First-principles data

- rutile-phase TiO₂ containing 1 Ca in place of Ti and 2 F in place of O per 8 formula units, lowest-energy config. found, stress = 0, SG P1, ideal rutile axes, a ≤ b: PBEsol on r²SCAN+rVV10 geometries (remark: this method missed its lab check) optical relative permittivity parallel to a 5.98, ion-clamped dielectric constant along b 5.85, ε∞ along c 6.77
- B-niobium(V) oxide, Zr replacing Nb (ZrNb): HSE06 (remark: this charge state isn't settled) shortest Zr–O bond length, q = +1 1.95 Å, displacement of Zr from the lattice site in charge state +1 0.21 Å, shortest Zr–O bond length, q = -1 1.93 Å, displacement of Zr from the lattice site in charge state -1 0.03 Å
- gas-phase dissociation AlH(NHMe) → Al(NHMe) + H: PBE0-D3(BJ)//ωB97X-D3(BJ) (remark: not checked against measurements) dissociation energy at 0 K 1.83 eV
- surface reaction RhF₂* → RhF* + F* on the Si-terminated MnP-type RhSi(011) surface (axes b < a < c): harmonic transition-state theory on rev-vdW-DF2 (remark: this method missed its lab check on barriers; a bond is so stretched that an adsorbate may be little more than its pieces; the barrier may be too low, as DFT didn't follow the whole path; no saddle, as the path falls straight to the products; a reactant or product has no intact minimum) log10 of the backward rate constant in site⁻¹ s⁻¹ at 300 °C and unit coverages -0.6